Calculated properties

r²SCAN on HSE06 geometries predicts that the Os_Hf defect in m-HfO₂ (charge +1, spin 3/2, about C1 symmetry, nucleus: Os with 6 O at 1.89 to 2.05 Å, part of the defect and with the most spin) has a N↑ − N↓ in the atom's Voronoi cell of 2.036 electrons.
PBEsol on HSE06 geometries gives the Sn_Si–Coᵢ pair in Si (charge +1, spin 1, about C2v symmetry, nucleus: Si with 4 Si at 2.35 to 2.39 Å and 1 Co at 2.40 Å, 2.4 Å from the atom with the most spin, mean of 2 alike) a N↑ − N↓ in the atom's Voronoi cell of 0.051 electrons.
PBEsol on HSE06 geometries predicts that the La_Zr–N_O pair in monoclinic ZrO₂ in P2₁/c (charge +3, spin 1/2, on the O site with 3 Zr at a mean 2.09 Å, about C1 symmetry, nucleus: La with 6 O at 2.21 to 2.43 Å and 1 N at 3.00 Å, part of the defect, 3.0 Å from the atom with the most spin) has a N↑ − N↓ in the atom's Voronoi cell of 0.000 electrons.
DD-PBE0 on HSE06 geometries predicts that Si on C's site next to vanadium (V, which isn't a vacancy) on Si's site in 4H-SiC in P63mc (4H polytype, charge 0, spin 1/2, on the quasi-cubic site of C and the quasi-cubic site of Si, about C1 symmetry, nucleus: Si with 4 C at 1.86 to 1.94 Å, 2.68 Å from the atom with the most spin) has a N↑ − N↓ in the atom's Voronoi cell of 0.015 electrons.
DD-PBE0 on HSE06 geometries gives Si on Hf's site next to a vacancy of O in HfZrO4 in Pc (polar orthorhombic phase, Hf and Zr in alternate (001) planes, charge +1, spin 1/2, on the O site with 2 Hf and 2 Zr at a mean 2.19 Å, about C1 symmetry, nucleus: Zr with 6 O at 2.04 to 2.26 Å, 3.49 Å from the atom with the most spin) (remark: this charge is never the stable one) a N↑ − N↓ in the atom's Voronoi cell of 0.232 electrons.
DD-PBE0 on HSE06 geometries predicts that the B_In–Hᵢ pair in InP (charge 0, spin 1/2, about C3v symmetry, nucleus: In with 4 P at 2.55 to 2.58 Å, 6.67 Å from the atom with the most spin, mean of 3 alike) (remark: this charge is never the stable one) has a N↑ − N↓ in the atom's Voronoi cell of 0.009 electrons.
hybrid DFT (HSE06) gives N on O's site next to N on O's site in hexagonal La2O3 in P-3m1 (charge +1, spin 1/2, on the O site with 6 La at a mean 2.73 Å and the O site with 4 La at a mean 2.39 Å, about Cs symmetry, nucleus: La with 6 O at 2.33 to 2.73 Å and 1 N at 2.91 Å, 2.91 Å from the atom with the most spin, mean of 2 alike) (remark: this charge is never the stable one) a N↑ − N↓ in the atom's Voronoi cell of 0.005 electrons, a d-orbital spin population in the atom's PAW sphere of 0.001 electrons and a f-orbital spin population in the atom's PAW sphere of 0.002 electrons.
DD-PBE0 on HSE06 geometries predicts that the Ru_Ga defect in GaP (charge -1, spin 1, about C3v symmetry, nucleus: Ga with 4 P at 2.37 to 2.38 Å, 3.73 Å from the atom with the most spin, mean of 3 alike) (remark: the ground state is unsure) has a N↑ − N↓ in the atom's Voronoi cell of 0.003 electrons.